## Im-3m Nb(110) on Pnma SrZrO3(001)
r²SCAN+rVV10 with HSE06 band edges results
remark: this method failed a lab check: a barrier's change between two metals on one substrate
Schottky barrier Φn: 0.815 eV
Schottky barrier Φp: 4.49 eV

## LaOCl(001) (matlockite type)–Ag(111) interface
r²SCAN+rVV10 with HSE06 band edges results
Schottky barrier Φn: 1.63 eV

## film of P6_3/mmc PdTe(10-10) on P6_3/mmc LaSeF(10-10), lattice match 3
r²SCAN+rVV10 with HSE06 band edges results
remark: this method failed a lab check: a barrier's change between two metals on one substrate
Schottky barrier Φn: 1.86 eV
Schottky barrier Φp: 0.591 eV

## Sc2O3(110) (bixbyite type)–Ga(010) interface
r²SCAN+rVV10 with HSE06 band edges results
Schottky barrier Φn: 2.15 eV

## film of Fm-3m Rh(111) on P-4m2 InGaP2(100) [zincblende (110)]
r²SCAN+rVV10 with HSE06 band edges results
remark: this method failed a lab check: a barrier's change between two metals on one substrate
Schottky barrier Φn: 0.424 eV
Schottky barrier Φp: 1.36 eV

## film of Fm-3m Ag(100) on P2_1/m Bi2In4S9(100)
r²SCAN+rVV10 with HSE06 band edges results
remark: this method failed a lab check: a barrier's change between two metals on one substrate
Schottky barrier Φn: -0.225 eV
Schottky barrier Φp: 2.53 eV

## SrO(001) (rock salt type)–V(110) interface
r²SCAN+rVV10 with HSE06 band edges results
Schottky barrier Φn: 0.771 eV

## Pd/BP(001) interface
r²SCAN with HSE06 band edges results
remark: this method failed a lab check: a barrier's change between two contacts on one III–V crystal; this method failed a lab check: a barrier's change between two nitrides or other such compounds on Si or Ge
Schottky barrier Φn: 1.50 eV
Schottky barrier Φp: 0.442 eV

## P63/mmc Hf2S(0001) on P-3c1 Mg4Nb2O9(0001)
r²SCAN+rVV10 with HSE06 band edges results
remark: this method failed a lab check: a barrier's change between two metals on one substrate
Schottky barrier Φn: 0.815 eV
Schottky barrier Φp: 4.43 eV

## film of P6_3/mmc TaS2(0001) on R-3m CuCrO2(11-20)
r²SCAN+rVV10 with HSE06 band edges results
remark: this method failed a lab check: a barrier's change between two metals on one substrate
Schottky barrier Φn: 2.21 eV
Schottky barrier Φp: 1.05 eV

## film of Pm-3m TmTl(110) on Pnma GeS(001)
r²SCAN+rVV10 with HSE06 band edges results
remark: this method failed a lab check: a barrier's change between two metals on one substrate; 4f levels left out
Schottky barrier Φn: 0.789 eV
Schottky barrier Φp: 0.899 eV

## Fm-3m Pt(100) on I4/mmm Na4OI2(001), fit 2
r²SCAN+rVV10 with HSE06 band edges results
remark: this method failed a lab check: a barrier's change between two metals on one substrate
Schottky barrier Φn: 1.64 eV
Schottky barrier Φp: 2.09 eV

## Fm-3m Ag(100) on R-3m LaCuO2(11-20), fit 3
r²SCAN+rVV10 with HSE06 band edges results
remark: this method failed a lab check: a barrier's change between two metals on one substrate
Schottky barrier Φn: 1.65 eV
Schottky barrier Φp: 2.16 eV

## film of Cmcm YGe(111) on Pmn2_1 Te2SO7(010)
r²SCAN+rVV10 with HSE06 band edges results
remark: this method failed a lab check: a barrier's change between two metals on one substrate
Schottky barrier Φn: 2.41 eV
Schottky barrier Φp: 2.42 eV

## Cu(111) on YF3(001) (β-YF3 structure)
r²SCAN+rVV10 with HSE06 band edges results
Schottky barrier Φn: 4.18 eV

## film of Fm-3m Pd(111) on I4_1/amd LuVO4(100), lattice match 2
r²SCAN+rVV10 with HSE06 band edges results
remark: this method failed a lab check: a barrier's change between two metals on one substrate
Schottky barrier Φn: 0.840 eV
Schottky barrier Φp: 3.58 eV